Computed values

DFT-r2SCAN gives a neutral Rh monovacancy (V<sub>Rh</sub>) (site 1 of 4) in intermetallic MnFe<sub>2</sub>Rh<sub>9</sub> (space group #123) (48-atom cell) (remark: not the ground state) a near-Fermi-level density of states (DOS, window half-width ≈ 0.4 eV) of 1.117 states/eV per atom, a near-E<sub>F</sub> spin polarization of 11.92 % and a maximum spin magnetic moment on a single atom of 3.947 Bohr magnetons. DFT-r2SCAN predicts that a C-on-Se substitution (C<sub>Se</sub>) in hexagonal ZnSe (1 in 18) (remark: doubtful: the moment doesn't fit the electron count, so bands are partly filled on this k-mesh) has a total spin moment m<sub>s</sub> of the cell of 1.185 Bohr magnetons and a maximum spin magnetic moment on a single atom of 0.391 Bohr magnetons.